PBEsol gives Al₂OsB₂ [P4/mbm] a lowest optical phonon at the zone centre (negative if imaginary) of 112.3 cm⁻¹. optB88-vdW gives zirconium(IV) telluride (ZrTe₂) [P3̄m1] a lowest optical phonon at the zone centre (negative if imaginary) of 98.96 cm⁻¹.